1. Bi3NbO7 (C2221, no. 20): HSE06 calculated band gap 3.09 eV